First-principles data

a-InGaZnO$_4$ (cooling rate 270 K/ps), O atom (bonded to 3 Ga; to 2 Ga and 1 Zn without the defect; 2.01 Å from the defect) at an O vacancy (charge +2; the missing O was bonded to 1 Ga and 2 Zn; nearest metals Ga at 2.0 Å, Ga at 3.0 Å, Zn at 3.0 Å, Zn at 3.0 Å and Ga at 3.1 Å) by LAK on r2SCAN geometries (remark: such values missed their lab check; a learned potential made the glass; includes a lasting rearrangement of the glass) → quadrupole coupling C_Q of ¹⁷O 5.57 MHz